Compound & Symmetry & System & Theory & Isotropic average of the lattice thermal conductivity tensor at 300 K (Boltzmann transport, r2SCAN meta-GGA) [W/m·K] & Minimum over directions of the lattice thermal conductivity κ_l at 300 K from r2SCAN Boltzmann transport [W/m·K] & Anisotropy factor κ_lat(max)/κ_lat(min) at T = 300 K from the BTE with the r2SCAN meta-GGA & Mean fractional phonon linewidth at T = 300 K from r²SCAN Boltzmann transport calculations [%] & off-diagonal fraction κ_OD/κ_L at 300 K (BTE, r2SCAN) [%] \\
\hline
sulvanite-type copper vanadium telluride & P-43m & temperature: 300 & Boltzmann equation in r2SCAN & 6.44 & 6.44 & 1.00 & 0.81 & 0.78 \\